Simulation summary

amorphous 4:1:1 indium-gallium-zinc oxide, In atom (neighbours O at 2.03, 2.19, 2.24, 2.31 and 2.39 Å; nearest metal Ga at 3.26 Å; 1.79 Å from the defect) at an O vacancy with one H 4.0 Å away (charge 0; as H on metal; the missing O was bonded to 3 In and 1 Ga; the metals nearest to the vacant site are In at 1.8 Å, In at 1.9 Å, In at 2.5 Å, In at 3.3 Å and In at 3.4 Å); LAK on r2SCAN geometries (remark: not checked against measurements; a learned potential made the glass; it may ionize in a larger cell; the isotropic part lacks core polarization; this form is never the stable one in HSE06); isotropic ¹¹⁵In hyperfine coupling 1517 MHz; principal ¹¹⁵In hyperfine value (smallest in size) 1465 MHz; principal ¹¹⁵In hyperfine value (middle in size) 1470 MHz; principal ¹¹⁵In hyperfine value (largest in size) 1616 MHz